- ScGa3O6 (No. 8), neutral oxygen-site vacancy (next to 2 Ga and 1 Sc), 30-atom supercell, referenced to the pure elements: GGA-PBE ΔE_f 4.6 eV
- 2H-tungsten ditelluride, 2D sheet, 1L: rev-vdW-DF2 electron effective mass m* 0.32 m_e